We ran rev-vdW-DF2//r2SCAN+rVV10 on the reaction O(surface) + 1/2 S2(g) → S(surface) + 1/2 O2(g) on initially bare α-Al2O3(1-102), after replacing 4.1 O per nm² by S (1.22 nm² cell) (remark: not checked against measurements) and found that its mean reaction energy (from zero up to this coverage) is 2.32 eV.
When substitutional N on the C site at the C-core 30° Shockley partial in silicon carbide [F-43m] (Burgers vector 1/6⟨112⟩, line along ⟨110⟩, glide plane (111), core structure: glide set, with its core atoms paired along the line, one defect per 12.3 Å of line) is calculated with HSE06 on r2SCAN geometries (remark: the same calculation in r2SCAN missed its lab check in Si), the binding energy to the dislocation (positive if they attract, Fermi level at mid-gap, charge 0 at the core and +1 in the bulk) is 0.82 eV and the binding energy to the dislocation (positive if they attract, charge +1) is 0.40 eV.